We ran r²SCAN on a (101) slab of Fe₂EuAs₂ (space group I4/mmm, No. 139) (11.0 Å thick layer) and found that its density of states within about 0.2 eV of the Fermi level is 0.876 states/eV per atom, its spin polarisation near the Fermi level is 14.28 % and its largest spin moment on one atom is 6.724 μB.
When a (11-20) slab of TiO (space group P-6m2, No. 187) (7.0 Å thick layer) is calculated with LDA, the density of states within about 0.2 eV of the Fermi level is 0.879 states/eV per atom.
We ran GGA-PBE on a (010) slab of NiPtGe₂ (space group P2₁/m, No. 11) (3.6 Å thick layer) and found that its density of states within about 0.2 eV of the Fermi level is 0.488 states/eV per atom.
When fluorite-type CoSi₂ (space group Fm-3m, No. 225) is calculated with GGA-PBE, the density of states within about 0.2 eV of the Fermi level is 0.351 states/eV per atom and the mean Fermi velocity is 7.341 10⁵ m/s.
When a (010) slab of NbTiSi₄ (space group Amm2, No. 38) (7.1 Å thick layer) is calculated with GGA-PBE, the density of states within about 0.2 eV of the Fermi level is 0.494 states/eV per atom.
We ran optB86b-vdW on L11 CuPt and found that its density of states within about 0.2 eV of the Fermi level is 0.430 states/eV per atom and its mean Fermi velocity is 7.377 10⁵ m/s.
We ran GGA-PBE on a 2D sheet of orthorhombic WTe₂ (layer count 3) and found that its density of states within about 0.2 eV of the Fermi level is 0.203 states/eV per atom.
When a 2D sheet of WNbS₂Se₂ (space group Cm, No. 8) (layer count 4) is calculated with LDA, the density of states within about 0.2 eV of the Fermi level is 0.541 states/eV per atom.
When a (100) slab of GaMnGe (space group P4/nmm, No. 129) (7.9 Å thick layer) is calculated with GGA-PBE, the density of states within about 0.2 eV of the Fermi level is 0.524 states/eV per atom and the largest spin moment on one atom is 2.749 μB.
We ran GGA-PBE on a (11-20) slab of θ-TaN (space group P-6m2, No. 187) (7.4 Å thick layer) and found that its density of states within about 0.2 eV of the Fermi level is 0.551 states/eV per atom.
We ran vdW-DF-C09 on a (001) slab of rock-salt MnO (space group Fm-3m, No. 225) (8.7 Å thick layer) (remark: not the ground state) and found that its density of states within about 0.2 eV of the Fermi level is 0.378 states/eV per atom, its spin polarisation near the Fermi level is 25.39 % and its largest spin moment on one atom is 4.427 μB.
We ran GGA-PBE on a (11-20) slab of AgCo (space group P-6m2, No. 187) (6.8 Å thick layer) and found that its density of states within about 0.2 eV of the Fermi level is 1.093 states/eV per atom, its spin polarisation near the Fermi level is -71.33 % and its largest spin moment on one atom is 1.860 μB.
When a (010) slab of NbTiZrN₃ (space group Imm2, No. 44) (4.4 Å thick layer) is calculated with GGA-PBEsol, the density of states within about 0.2 eV of the Fermi level is 0.528 states/eV per atom.
When a (110) slab of C11b WSi₂ (11.4 Å thick layer) is calculated with GGA-PBE, the density of states within about 0.2 eV of the Fermi level is 0.497 states/eV per atom.
We ran GGA-PBEsol on the (110) surface of Ru2Pt2NiAl5 (space group P4mm) (6.5 Å film) and found that its density of states within about 0.2 eV of the Fermi level is 0.502 states/eV per atom.
When a (101) slab of Pb₂Pd (space group I4/mcm, No. 140) (4.5 Å thick layer) is calculated with r2SCAN+SOC (remark: doubtful), the density of states within about 0.2 eV of the Fermi level is 0.428 states/eV per atom.